When Y4Zr3O12 (P1, triclinic) is calculated with r2SCAN, the density is 5.48 g/cm³, the energy above competing phases is 7 meV/atom and the cohesive energy is 7.40 eV/atom.